Task: estimate the LAK with a full core hole on r2SCAN geometries result for an O atom (neighbours Ga at 1.85 Å (which has 4 O), Zn at 1.96 Å (4 O), In at 2.04 Å (5 O)) in reduced-density amorphous InGaZnO$_{4}$ (ρ = 4.75 g cm⁻³) (defect-free, quenched sample 4, 1 eV broadening, energy scale calibrated to ZnO's measured peak) (remark: such values missed their lab check; a learned potential made the glass).
Answer: X-ray absorption onset E$_{onset}$ at the O K edge (0.25 Mb criterion) 531.47 eV, O K-edge absorption centroid position in the 528–548 eV window 538.34 eV and O K-edge absorption peak energy (single peak) 534.9 eV